Simulation summary

[PBEsol ΔSCF on r²SCAN+rVV10 geometries] bare Si(100) in the p(2×2) buckled-dimer reconstruction, B atom (bonded to 3 C, and to Si of the surface) of intact adsorbed BMe3, areal coverage of 0.85 per square nanometer (remark: its lab check passed, but had no case like this; at best metastable, as a reacted form is lower): core-level B 1s binding energy (from the vacuum level of the adsorbate-free surface, calibrated to one measured line) = 192.37 eV